formula	symmetry	case	theory	result
In2Al3N2Sb3	R3m, #160	-	r2SCAN meta-GGA	cell volume per atom 23 A^3/atom
indium(III) oxide	C2/m, #12	ε_[100] = -1.5%, uniaxial	HSE06 hybrid DFT	longest In–X distance (X = first-shell neighbor) 2.455 angstrom; average strain perpendicular to the loading direction 0.621 %
MgCd2S2Te	P3m1	-	r2SCAN meta-GGA	enthalpy of formation -0.9 eV per atom
AcHgO6I	P312, #149	(0001)-plane biaxial strain: +1.5%	r2SCAN meta-GGA	ε∞ (isotropic average) 3.883; polarization-averaged long-wavelength refractive index 1.970; Δn (ne − no) -0.171